Simulation summary

We ran rev-vdW-DF2 on the CH₂CNHCH/Co(0001) adsorption system and found that its shortest bond from adsorbate C to surface Co is 1.90 Å, its shortest bond from adsorbate N to surface Co is 2.12 Å, its longest C-H bond length within the adsorbate is 1.11 Å, its C-N bond length within the adsorbate is 1.41 Å, its N-H bond length within the adsorbate is 1.03 Å and its C-C bond length within the adsorbate is 1.42 Å.